Compound  System  Theory  Remark  Result
a-InGaO (In:Ga = 2:1)  In atom (bonded to 5 O; 3.76 Å from the defect) at an O vacancy holding one H (charge +1; as H on metal; the missing O was bonded to 2 In and 1 Ga; nearest metals Ga at 2.0 Å, In at 2.1 Å, In at 2.2 Å, In at 3.4 Å and In at 3.6 Å)  HSE06 on r2SCAN geometries  such values missed their lab check, which had only other elements; a learned potential made the glass; includes a lasting rearrangement of the glass  quadrupole coupling C_Q of ¹¹⁵In -172 MHz
a-InZnO (In:Zn = 2:1)  In atom (bonded to 5 O; 3.67 Å from the defect) at interstitial H (charge +1; as a hydroxyl; nearest metals Zn at 2.4 Å, In at 2.6 Å, In at 2.8 Å, In at 2.9 Å and In at 3.0 Å)  r2SCAN  such values missed their lab check, which had only other elements; a learned potential made the glass; the structure isn't a minimum in HSE06  quadrupole coupling C_Q of ¹¹⁵In -96 MHz; field-gradient asymmetry η 0.73
amorphous In-Zn oxide (In:Zn = 5:1)  In atom (bonded to 5 O at 2.07 to 2.22 Å) (the higher in coupling of 2 such), defect-free, quenched sample 7  LAK on r2SCAN geometries  such values missed their lab check, which had only other elements; a learned potential made the glass  quadrupole coupling C_Q of ¹¹⁵In 366 MHz
non-crystalline In–Ga–Zn oxide with [In]:[Ga]:[Zn] = 2:1:3  In atom (bonded to 5 O at 2.05 to 2.26 Å), defect-free quenched configuration #6  r2SCAN with semicore states  such values missed their lab check, which had only other elements; a learned potential made the glass  quadrupole coupling C_Q of ¹¹⁵In -395 MHz
In<sub>2</sub>O<sub>3</sub> in the amorphous phase  In atom (bonded to 6 O at 2.09 to 2.39 Å), defect-free quenched configuration #5  LAK on r2SCAN geometries  such values missed their lab check, which had only other elements; a learned potential made the glass  quadrupole coupling C_Q of ¹¹⁵In -191 MHz
a-InGaO (In:Ga = 3:1)  In atom (bonded to 5 O at 2.06 to 2.16 Å) (the higher in coupling of 2 such), defect-free quenched configuration #7  LAK on r2SCAN geometries  such values missed their lab check, which had only other elements; a learned potential made the glass  quadrupole coupling C_Q of ¹¹⁵In 286 MHz
non-crystalline In–Ga–Zn oxide with [In]:[Ga]:[Zn] = 3:2:1  In atom (neighbours O at 2.10, 2.13, 2.14 and 2.34 Å; H at 1.77 Å; nearest metal Zn at 2.93 Å; 1.77 Å from the defect) at an O vacancy holding one H (charge -1; as H on metal; the missing O was bonded to 2 In, 1 Ga and 1 Zn; nearest metals Ga at 1.6 Å, In at 2.1 Å, In at 2.2 Å, Zn at 2.9 Å and Zn at 3.0 Å)  LAK on r2SCAN geometries  such values missed their lab check, which had only other elements; a learned potential made the glass; it may ionize in a larger cell; metals trap two of the electrons, and in HSE06 such forms are almost never as stable as charge +1; the sign means little, as η is near 1  quadrupole coupling C_Q of ¹¹⁵In 374 MHz; field-gradient asymmetry η 0.99
non-crystalline In–Ga–Zn oxide with [In]:[Ga]:[Zn] = 3:1:1  In atom (bonded to 5 O and 1 H; to 5 O without the defect; 1.98 Å from the defect) at interstitial H (charge -1; as H on metal; nearest metals Zn at 1.6 Å, In at 2.0 Å, In at 2.7 Å, Ga at 3.1 Å and In at 3.4 Å)  r2SCAN  such values missed their lab check, which had only other elements; a learned potential made the glass; usually not the lowest form at this charge  quadrupole coupling C_Q of ¹¹⁵In -180 MHz; field-gradient asymmetry η 0.89
a-InGaO (In:Ga = 1:2)  In atom (bonded to 5 O; 3.56 Å from the defect) at an O vacancy with two H 3.5 and 4.1 Å away (charge 0; as two H on metals; the missing O was bonded to 1 In and 2 Ga; the metals nearest to the vacant site are Ga at 2.0 Å, In at 2.0 Å, Ga at 2.3 Å, In at 3.0 Å and In at 3.5 Å)  r2SCAN  such values missed their lab check, which had only other elements; a learned potential made the glass  quadrupole coupling C_Q of ¹¹⁵In -121 MHz; field-gradient asymmetry η 0.68
non-crystalline In–Ga–Zn oxide with [In]:[Ga]:[Zn] = 10:1:1  In atom (bonded to 5 O; 3.54 Å from the defect) (the higher in coupling of 2 such) at an O vacancy (charge 0; the missing O was bonded to 3 In and 1 Ga; nearest metals Ga at 1.7 Å, In at 1.9 Å, In at 2.4 Å, In at 2.9 Å and In at 3.5 Å)  r2SCAN  such values missed their lab check, which had only other elements; a learned potential made the glass  quadrupole coupling C_Q of ¹¹⁵In -151 MHz; field-gradient asymmetry η 0.78